Cd₂TeSe (space group P-4m2, No. 115) | DFT-PBEsol | energy of mixing from CdTe and CdSe in the F-43m structure 13.55 meV/atom